First-principles data

formula	symmetry	method	result
barium iron fluoride BaFeF6	R-3m	r2SCAN+U	shortest Fe–F bond length 1.85 Å; shortest Ba–F bond length 2.80 Å
Li2HgPb5	Cmcm	r2SCAN meta-GGA	shortest Li–Hg bond length 2.86 Å; shortest Hg–Pb bond length 3.10 Å; shortest Li–Pb bond length 3.13 Å
Li1 Mn1 O5 P1	P-1	r2SCAN+U	shortest P–O bond length 1.53 Å; shortest Mn–O bond length 1.81 Å; shortest Li–O bond length 1.89 Å
manganese silicon telluride	P-31c	r2SCAN+rVV10	NN Si–Si separation 2.32 Å; shortest Si–Te bond length 2.51 Å; shortest Mn–Te bond length 2.88 Å
La2GeI2	R-3m	r2SCAN+rVV10	shortest La–Ge bond length 3.08 Å; shortest La–I bond length 3.30 Å
Ba1 Co1 O1 S1	Cmcm	r2SCAN meta-GGA	shortest Co–O bond length 1.93 Å; shortest Co–S bond length 2.31 Å; shortest Ba–O bond length 2.89 Å
potassium μ-oxo-bis(pentachlororuthenate(IV))	I4/mmm	r2SCAN+rVV10	shortest Ru–O bond length 1.78 Å; shortest Ru–Cl bond length 2.32 Å; shortest K–Cl bond length 3.15 Å
Tb-Mg compound Tb2Mg	I4/mmm	r2SCAN meta-GGA	shortest Tb–Mg bond length 3.32 Å
yttrium scandate	P6_3cm	r2SCAN meta-GGA	shortest Sc–O bond length 2.03 Å; shortest Y–O bond length 2.29 Å
F5 Ge1 V1	C2/c	r2SCAN+U	shortest V–F bond length 1.89 Å; shortest Ge–F bond length 1.90 Å
AgBi3O2(PO4)2	P1	r2SCAN meta-GGA	shortest P–O bond length 1.53 Å; shortest Bi–O bond length 2.16 Å; shortest Ag–O bond length 2.27 Å
zinc hexafluorotitanate	R-3	r2SCAN meta-GGA	shortest Ti–F bond length 1.87 Å; shortest Zn–F bond length 2.01 Å
mercury zinc selenide HgZn2Se3	Cc	r2SCAN+rVV10	shortest Zn–Se bond length 2.43 Å; shortest Hg–Se bond length 2.65 Å
barium vanadium oxide Ba2V2O5	P4/mmm	r2SCAN+U	shortest V–O bond length 1.94 Å; shortest Ba–O bond length 2.75 Å
chalcopyrite zinc silicon nitride	-	r2SCAN meta-GGA	shortest Si–N bond length 1.75 Å; shortest Zn–N bond length 2.04 Å
strontium calcium vanadium oxide SrCa2V2O8	R-3	r2SCAN meta-GGA	shortest V–O bond length 1.68 Å; shortest Ca–O bond length 2.37 Å; shortest Sr–O bond length 2.60 Å
Ca3Ta2O8	C2/c	r2SCAN meta-GGA	shortest Ta–O bond length 1.90 Å; shortest Ca–O bond length 2.20 Å
cadmium palladium oxide CdPd3O4	Pm-3n	r2SCAN meta-GGA	shortest Pd–O bond length 2.04 Å; shortest Cd–O bond length 2.49 Å
As2 O7 V1	P2_1	r2SCAN+U	shortest As–O bond length 1.66 Å; shortest V–O bond length 1.88 Å
KGe3TaO9	P-6c2	r2SCAN meta-GGA	shortest Ge–O bond length 1.73 Å; shortest Ta–O bond length 1.97 Å; shortest K–O bond length 2.93 Å
Ba2Gd(BO3)2Cl	P21/m	r2SCAN meta-GGA	shortest B–O bond length 1.35 Å; shortest Gd–O bond length 2.29 Å; shortest Ba–O bond length 2.63 Å; shortest Ba–Cl bond length 3.20 Å
alpha-NiS	P63/mmc	r2SCAN meta-GGA	shortest Ni–S bond length 2.41 Å
Ge1 O8 W1 Y2	I-4	r2SCAN meta-GGA	shortest Ge–O bond length 1.78 Å; shortest W–O bond length 1.79 Å; shortest Y–O bond length 2.32 Å
Mg4 Mn1 Se1 Te4	I-4	r2SCAN+rVV10	shortest Mg–Se bond length 2.58 Å; shortest Mn–Te bond length 2.73 Å